[DFT (PBEsol)] YSc3In2N6 (C2/m), (100) surface, 9.8 Å film: ionization potential = 4.19 eV